| compound | symmetry | system | functional | remark | maximum zone-center phonon frequency (no LO-TO splitting) [cm⁻¹] |
|---|---|---|---|---|---|
| orthorhombic Ba2Au2Sn | Immm | (100)-plane biaxial strain: +1.5% | DFT-HSE06 | without LO-TO splitting | 99 |